{"formula": "SiO2 on a Si(001) substrate (model #2)", "case": "Si dangling bond (backed by three Si, a model of the Pb1 centre) near the interface, 1.1 Å into the Si from interface 2, total charge 0, reaction: Si• + HF → Si-F + H", "xc": "LC-ωPBE", "remark": "one path at one site in one model; the released atom ends up bonded, not free; an end point may not be fully relaxed; the products have a lower arrangement; not checked against measurements", "E_FS relative to neutral DB + HF(g) [eV]": -0.04}
{"formula": "Ge-centred dangling bond with Si₂Ge back-bonds near the SiO2/Si0.75Ge0.25(001) interface with Si0.75Ge0.25 at its own relaxed lattice constant", "case": "0.9 Å into the Si0.75Ge0.25 from interface 1, total charge 0, reaction: Ge• + HF → Ge-F + H", "xc": "LC-ωPBE", "remark": "one path at one site in one model; the released atom ends up bonded, not free; the products have a lower arrangement; not checked against measurements", "E_FS relative to neutral DB + HF(g) [eV]": 0.53}